Computed values

Q: What does DFT-LDA give for cubic cesium iodide (Fm-3m)?
A: The B_0 is 14 GPa.
Experiment gives CsI (CsCl structure, Pm-3m) a bulk modulus of 12.9 GPa (298 K, from single-crystal elastic constants).

Q: What does PET-OMAD-S+D3(BJ) (machine-learned potential) give for trigonal In6P3SbAs2 (P31m)?
A: The B_0 is 61 GPa.

Task: estimate the SevenNet-l3i5 (machine-learned potential) result for BaMoAs2O8 (C2/m).
Answer: B_0 50 GPa

Q: What does SevenNet-l3i5 (machine-learned potential) give for monoclinic FeMnGe2 (P21)?
A: The B_0 is 154 GPa.

Task: estimate the SevenNet-0 (machine-learned potential) result for monoclinic MoVH (Cm).
Answer: B_0 242 GPa

Q: What does GFN1-xTB (tight binding) give for triclinic Ga4Al2P3As3 (P1)?
A: The B_0 is 60 GPa.

Task: estimate the GGA-PBEsol result for orthorhombic AlGaInP3 (Imm2).
Answer: B_0 79 GPa

Q: What does GGA-PBEsol give for triclinic Si6GeC3Sn2 (P1)?
A: The B_0 is 85 GPa.